First-principles data

AgPdAuF6 (P42nm), holes by r2SCAN + spin-orbit coupling (remark: The undoped crystal's own electrons and holes change the coefficient by 10 μV/K or more up to 10¹⁸ per cm³ at 300 K, up to 10²⁰ at 600 K and up to 10²¹ at 900 K, and the second set's often at heavier doping and lower temperature too. Those values, of which some even have their sign reversed, hang on the gap, and on giving electrons and holes the same relaxation time. r2SCAN usually makes a gap too narrow. HSE06 gives these bands a gap of 1.04 eV; The holes are so heavy that they may hop rather than move in bands, which the calculation assumes) -> Seebeck coefficient α for a doping density of 1e+18/cm³ at 600 K -341 uV/K, Seebeck coefficient α for a doping density of 1e+19/cm³ at 600 K -222 uV/K, Seebeck coefficient α for a doping density of 1e+20/cm³ at 600 K 358 uV/K, Seebeck coefficient α for a doping density of 1e+21/cm³ at 600 K 230 uV/K
rhombohedral Ge3As2Se6 (R-3m), hole carriers by r2SCAN + spin-orbit coupling (remark: The undoped crystal's own electrons and holes change the coefficient by 10 μV/K or more up to 10¹⁹ per cm³ at 600 K and up to 10²⁰ at 900 K, and the second set's often at heavier doping and lower temperature too. Those values hang on the gap, and on giving electrons and holes the same relaxation time. r2SCAN usually makes a gap too narrow. HSE06 gives these bands a gap of 0.54 eV) -> Seebeck coefficient α for a doping density of 1e+18/cm³ at 600 K 79 uV/K, Seebeck coefficient α for a doping density of 1e+19/cm³ at 600 K 301 uV/K, Seebeck coefficient α for a doping density of 1e+20/cm³ at 600 K 197 uV/K, Seebeck coefficient α for a doping density of 1e+21/cm³ at 600 K 90 uV/K
TlAgS (Pnma), electrons by r2SCAN + spin-orbit coupling (remark: The undoped crystal's own electrons and holes change the coefficient by 10 μV/K or more up to 10¹⁸ per cm³ at 600 K and up to 10¹⁹ at 900 K, and the second set's often at heavier doping and lower temperature too. Those values hang on the gap, and on giving electrons and holes the same relaxation time. r2SCAN usually makes a gap too narrow. HSE06 gives these bands a gap of 0.98 eV) -> Seebeck coefficient α for a doping density of 1e+18/cm³ at 600 K -450 uV/K, Seebeck coefficient α for a doping density of 1e+19/cm³ at 600 K -290 uV/K, Seebeck coefficient α for a doping density of 1e+20/cm³ at 600 K -114 uV/K
monoclinic Ge2SeS3 (Cm), hole carriers by r2SCAN + spin-orbit coupling -> Seebeck coefficient α for a doping density of 1e+18/cm³ at 600 K 743 uV/K, Seebeck coefficient α for a doping density of 1e+19/cm³ at 600 K 545 uV/K, Seebeck coefficient α for a doping density of 1e+20/cm³ at 600 K 347 uV/K, Seebeck coefficient α for a doping density of 1e+21/cm³ at 600 K 157 uV/K
monoclinic Sc2O2(SeO3) (P21/c), n-type carriers by r2SCAN + spin-orbit coupling -> Seebeck coefficient α for a doping density of 1e+18/cm³ at 600 K -697 uV/K, Seebeck coefficient α for a doping density of 1e+19/cm³ at 600 K -499 uV/K, Seebeck coefficient α for a doping density of 1e+20/cm³ at 600 K -303 uV/K, Seebeck coefficient α for a doping density of 1e+21/cm³ at 600 K -120 uV/K
cubic SrTiF6 (Fm-3m), n-type carriers by HSE06 + spin-orbit coupling (remark: The electrons are so heavy that they may hop rather than move in bands, which the calculation assumes) -> Seebeck coefficient α for a doping density of 1e+18/cm³ at 600 K -865 uV/K, Seebeck coefficient α for a doping density of 1e+19/cm³ at 600 K -667 uV/K, Seebeck coefficient α for a doping density of 1e+20/cm³ at 600 K -468 uV/K, Seebeck coefficient α for a doping density of 1e+21/cm³ at 600 K -268 uV/K
monoclinic Ba3Ag2Te4 (C2/m), hole carriers by r2SCAN + spin-orbit coupling -> Seebeck coefficient α for a doping density of 1e+18/cm³ at 600 K 589 uV/K, Seebeck coefficient α for a doping density of 1e+19/cm³ at 600 K 394 uV/K, Seebeck coefficient α for a doping density of 1e+20/cm³ at 600 K 218 uV/K, Seebeck coefficient α for a doping density of 1e+21/cm³ at 600 K 75 uV/K
trigonal Ba3Y2WO9 (P-3m1), n-type carriers by r2SCAN + spin-orbit coupling -> Seebeck coefficient α for a doping density of 1e+18/cm³ at 600 K -736 uV/K, Seebeck coefficient α for a doping density of 1e+19/cm³ at 600 K -538 uV/K, Seebeck coefficient α for a doping density of 1e+20/cm³ at 600 K -343 uV/K, Seebeck coefficient α for a doping density of 1e+21/cm³ at 600 K -158 uV/K
orthorhombic CuScHfS4 (Imma), hole carriers by r2SCAN + spin-orbit coupling (remark: The undoped crystal's own electrons and holes change the coefficient by 10 μV/K or more up to 10¹⁸ per cm³ at 300 K, up to 10¹⁹ at 600 K and up to 10²⁰ at 900 K, and the second set's often at heavier doping and lower temperature too. Those values, of which some even have their sign reversed, hang on the gap, and on giving electrons and holes the same relaxation time. r2SCAN usually makes a gap too narrow. HSE06 gives these bands a gap of 0.89 eV) -> Seebeck coefficient α for a doping density of 1e+18/cm³ at 600 K -24 uV/K, Seebeck coefficient α for a doping density of 1e+19/cm³ at 600 K 210 uV/K, Seebeck coefficient α for a doping density of 1e+20/cm³ at 600 K 247 uV/K, Seebeck coefficient α for a doping density of 1e+21/cm³ at 600 K 96 uV/K
orthorhombic Ca2GeO4 (Fddd), hole carriers by r2SCAN + spin-orbit coupling -> Seebeck coefficient α for a doping density of 1e+18/cm³ at 600 K 763 uV/K, Seebeck coefficient α for a doping density of 1e+19/cm³ at 600 K 564 uV/K, Seebeck coefficient α for a doping density of 1e+20/cm³ at 600 K 368 uV/K, Seebeck coefficient α for a doping density of 1e+21/cm³ at 600 K 179 uV/K
monoclinic Ba6TeSe2S3 (C2/m), n-type carriers by HSE06 + spin-orbit coupling -> Seebeck coefficient α for a doping density of 1e+18/cm³ at 600 K -586 uV/K, Seebeck coefficient α for a doping density of 1e+19/cm³ at 600 K -388 uV/K, Seebeck coefficient α for a doping density of 1e+20/cm³ at 600 K -199 uV/K, Seebeck coefficient α for a doping density of 1e+21/cm³ at 600 K -59 uV/K
SrMg2WN4 (Pmn21), electrons by HSE06 + spin-orbit coupling -> Seebeck coefficient α for a doping density of 1e+18/cm³ at 600 K -569 uV/K, Seebeck coefficient α for a doping density of 1e+19/cm³ at 600 K -372 uV/K, Seebeck coefficient α for a doping density of 1e+20/cm³ at 600 K -183 uV/K, Seebeck coefficient α for a doping density of 1e+21/cm³ at 600 K -46 uV/K